Simulation summary

Crystal	Space group	System	Functional	Remark	Result
cubic gallium(III) phosphide	-	Zn–O defect pair (Zn_Ga–O_P), net magnetization 1 μB (q = -1), 0 μB (q = -2)	HSE	one charge is never the lowest (negative U); the pair isn't bound at some charges	(−/2−) defect level above the top of the valence band 1.91 eV; (−/2−) defect level below the bottom of the conduction band 0.35 eV
WF₆···Si(NH₂)(OSiH₃)₃ reactant complex leading to W(NHSi(OSiH₃)₃)F₅ and HF in the gas phase	-	singlet; second reactant: a molecular model of an amino group on oxide; surface modeled: silicon oxynitride	ωB97X-D3(BJ)	-	entropy relative to the separated reactants at 298 K and 1 bar -197.9 J/(mol K); total Hirshfeld charge of the reactant 1 fragment -0.18 e
a free-standing (101) film of 5 cation layers cut from tetragonal (P42/nmc) Hf0.5Zr0.5O2	-	indexed on a 3.6 × 3.6 × 5.2 Å cell, Hf and Zr in alternate planes, with 1 × (3 O replaced by 2 N) on each face per 45 Å² cell	one-shot HSE06 on r²SCAN+rVV10 orbitals and geometries	not checked against measurements; it may have no barrier to the lower form; only metastable; the k-mesh can miss a band edge	ionization potential (IP) at the face with the higher vacuum level 6.85 eV; E_vac − E_VBM at the surface with the lower E_vac 6.50 eV; electron affinity (EA) at the higher-vacuum-level face 2.45 eV; electron affinity χ at the face with the lower vacuum level 2.10 eV; computed band gap (counting any surface states) 4.4 eV
C2H4 adsorbed on Si-terminated NbSi2(10-12)	-	-	detailed balance with unit sticking on optB88-vdW//rev-vdW-DF2	the same calculation in rev-vdW-DF2 missed its lab check on binding energies	lg(k_des/s⁻¹) at T = 200 °C 6.0; lg(k_des/s⁻¹) at T = 300 °C 7.9; lg(k_des/s⁻¹) at T = 400 °C 9.3
free-standing rock-salt (Fm-3m) ZnO(110) slab with 12 cation layers	-	clean slab	r²SCAN+rVV10	the same calculation in HSE06 missed its lab check; the k-mesh can miss a band edge	ionization energy (IE) from the bulk VBM to the mean vacuum level of the two faces 5.66 eV
amorphous ternary oxide containing indium and zinc in a mole ratio of 1 to 1	-	In atom (neighbours O at 2.09, 2.11, 2.11, 2.19 and 2.19 Å; nearest metal Zn at 3.00 Å; 2.99 Å from the defect) at interstitial H (charge 0; as H on metal; nearest metals Zn at 1.7 Å, Zn at 1.8 Å, In at 3.0 Å, In at 3.1 Å and Zn at 3.2 Å)	r²SCAN	a learned potential made the glass; the structure isn't a minimum in HSE06; this method's Ga and In couplings were 30 to 70% too small in two measured radicals; the isotropic part lacks core polarization; this form is never the stable one in HSE06	isotropic part of the ¹¹⁵In hyperfine tensor -44.1 MHz; principal ¹¹⁵In hyperfine coupling constant of least magnitude -42.8 MHz; principal hyperfine parameter Aii of ¹¹⁵In (second largest in magnitude) -43.7 MHz; principal ¹¹⁵In hyperfine coupling constant of greatest magnitude -45.6 MHz
4H-SiC(0001) slab with the remaining surface sites capped by H atoms	-	reaction Br* + H* → HBr(g) (recombinative desorption) at two neighbouring top atoms (Si-Br and Si-H), simulation cell of area 0.98 nm²	rev-vdW-DF2//r²SCAN+rVV10	not checked against measurements	energy of the separated products relative to the initial state 4.11 eV
gas-phase ion-pair formation e⁻ + ZnEt(NCO) → ZnEt⁺ + NCO⁻ + e⁻	-	-	ωB97M-V//ωB97X-D3(BJ)	not checked against measurements	0 K thermochemical limit for the reaction 8.04 eV
boron-doped wurtzite Al₀.₇₅Sc₀.₂₅N (8.33% of cation sites)	-	(0001) film, in-plane biaxial strain -2%, a single quasi-random Al₃₂Sc₁₂B₄N₄₈ configuration, best (lowest) unconstrained path found for reversing P in 48 f.u.	r²SCAN+rVV10	not checked against measurements	switching barrier Eb 57.0 meV per formula unit
O vacancy decorated with 2 H atoms near the amorphous HfO₂/amorphous InGaZn₄O₇ interface	-	0.2 Å into the a-HfO₂ from interface 1	HISS	one site in one model; the defect moves or rebonds away from this site; a lower structure may be missing; the passivant doesn't stay bonded at the defect; not checked against measurements	E_reaction (passivation, H₂ reservoir) at EF = E_midgap of amorphous InGaZn₄O₇, negative for exothermic -3.92 eV
Ba-substituted polar orthorhombic ZrO₂ with Ba on 3.12% of cation sites and 1.56% of the O sites vacant to compensate it	-	ε = +3% (biaxial), (111) film, Zr₃₁BaO₆₃ SQS supercell, uniform P reversal, oxygen moving across the cation planes via a Pbcm structure	r²SCAN+rVV10	-	mean anion displacement relative to the cations 0.803 Å; effective charge of an anion over its travel -2.03 e
C	Fd-3m	Be on C's site, charge -2	GGA-PBEsol	from a small supercell, whose images affect the defect strongly	isotropic on-site force constant of Be 31.5 eV/Å²
third intermediate in the aqueous cleavage of the Si-O bond of Si(OH)3-OSiH3 (a cluster model of SiO2) by HF with acetic acid	-	3 further explicit waters, etchant at 1 mol/L, its parts already together, associative path; at this point: adduct	ωB97M-V/SMD//B3LYP-D4	-	Si-O WBO (bond to leaving group) 0.37; IAO charge on the central Si atom 1.92 e; IAO partial charge of the leaving oxygen atom -0.85 e; Wiberg bond order of the new Si–F bond 0.53
IGZO (InGaZnO₄)	P2/m	N–Ga defect pair (N_O–Ga_Zn), ordered cations, ground-state configuration in each charge state	DD-r²SCAN	the supercell may bias an open shell's anisotropy; not checked against measurements	lowest eigenvalue of the elastic dipole tensor in charge state +1, with the Fermi level at the VBM (positive for lattice expansion) -1.0 eV; middle principal elastic dipole moment at charge +1, Fermi level at VBM (sign convention: positive expands the crystal) -0.1 eV; largest principal value of the elastic dipole tensor in charge state +1 with the Fermi level at the VBM (positive for lattice expansion) 7.2 eV
one Ru adatom on free-standing monolayer h-BN with a Stone-Wales defect	-	transition state for permeation through the layer	r²SCAN+rVV10	the atom heals the defect	energy required to deform the sheet 6.70 eV
bare Mo(110) surface	-	ordered monolayer of the phosphonic acid C4H11O3P (R-PO(OH)2 → RPO3* + H2, R = butyl), surface density 4.77 molecules per nm², 1 in each cell	rev-vdW-DF2	not checked against measurements	monolayer formation energy per molecule from the uncoated substrate and the vapor (negative values favorable) -3.43 eV; area-normalised energy of reaction between the uncoated substrate and the vapour (negative when exothermic) -16.3 eV/nm²; substrate work function before coating 4.83 eV
dissociation of adsorbed IrF into adsorbed Ir and F on Ir(111) with 16.5 preadsorbed Si atoms per nm²	-	A = 1.03 nm²	rev-vdW-DF2	this method missed its lab check on clean surfaces' barriers; the layer has a lower arrangement that the search missed; the barrier may be far too high, as the path may not begin at the reactant's lowest pose; the surface itself rearranges; counts from the reactant's rearranged layer; the top may be too high, as its layer is in a higher form than the reactant's; the layer is metastable	difference in gas-referenced transition-state energy between the covered and clean surfaces (covered − clean) -2.55 eV
α-PbO₂-phase TiO₂ with 1 Be on the Ti sublattice and 2 F on the O sublattice per 8-f.u. supercell	-	most stable of the configurations tested, unstressed	HSE06 on r²SCAN+rVV10 geometries	the same calculation in r2SCAN+rVV10 missed its lab check; the α-PbO2-type cell is partly reconstructed; these methods wrongly put other TiO2 phases below rutile; the α-PbO2-type cell's phonons weren't tested	energy difference ΔE relative to the rutile structure -2.7 meV per formula unit
MoO₂Cl₂ adsorbed on the H-precovered (7.3 nm⁻²), Si-terminated (112) surface of tetragonal MoSi₂	-	A = 1.24 nm²	RPBE//rev-vdW-DF2	the same calculation in rev-vdW-DF2 missed its lab check on clean surfaces; the surface itself rearranges; the layer rearranges into a higher form than its reference, and a lower one may exist; an adsorbed state may be short-lived; it may split as it lands	adsorbate binding energy (negative = attractive) -0.81 eV; shift in adsorption energy vs. the clean surface (positive if weaker) 0.59 eV
AlHMe2 adsorbed on hydroxylated α-Al2O3(0001), with 15.3 bridging OH per nm²	-	molecularly adsorbed at 0.73 per nm²	RPBE-D3//r²SCAN+rVV10	not checked against measurements; counts from the monomer, though the vapour can be largely dimers	electronic adsorption energy ΔE_ads, exothermic negative -1.66 eV
amorphous TiO₂ with 4.1 OH/nm²	-	reaction O-[C3H9Si]* + MoCl5 → O-MoCl4* + [C3H9Si]Cl at a full inhibitor layer of (dimethylamino)trimethylsilane (bound by SiMe3(NMe2) + H* → SiC3H9* + C2H7N; 3.4 per nm²), supercell area of 1.46 nm²	optB88-vdW//r²SCAN+rVV10	not checked against measurements; a surface atom is drawn up, over an unknown barrier; one patch of a glass that a learned potential made; other bonds change too	reaction energy to the adsorbed products, relative to the separated reactants -0.43 eV; ΔE_rxn (separated reactants → separated products) -0.38 eV
perovskite-type SrTiO₃ in which hafnium replaces 1 of the titanium atoms in 4 formula units	-	pseudomorphic (001) film on SrRuO₃, P4 symmetry	DD-PBE0 on r²SCAN+rVV10 geometries	not checked against measurements; functionals give different space groups; for one orientation of the dopants	computed band gap 3.7 eV
oxygen at the asymmetric (9 5̄ 4̄ 3̄)/(3̄ 8 5̄ 7̄) grain boundary with 77° misorientation in hexagonal close-packed ruthenium	-	lowest-energy configuration from the search, coverage 4.35 nm⁻²	PBEsol + Landauer transport	the same calculation in r2SCAN missed its lab check on pure metals' clean boundaries	added area-specific resistance vs. the undoped boundary 0.124 fΩ m²; specific resistance (resistance × area) 0.830 fΩ m²; average probability that an electron coming from the (9 5̄ 4̄ 3̄) grain is reflected 55.1 %; average probability that an electron coming from the (3̄ 8 5̄ 7̄) grain is reflected 58.5 %; Landauer G/A 0.6844 ×10¹⁵ S/m²
cobalt (Co)	P6₃/mmc	decohesion at a (0001) layer of niobium atoms substituting for cobalt, Nb areal density 4.78 nm⁻², i.e. 1 per 4 in-plane primitive cells, uncharged cell, interlayer spacing 1.98 Å at the cut	GGA-PBEsol	this method missed its lab check	E_seg per Nb atom (bulk → relaxed cleavage surface, negative values weaken cohesion) -0.20 eV; change in relaxed work of separation ΔW_sep/W_sep,0 relative to the pure crystal -3.0 %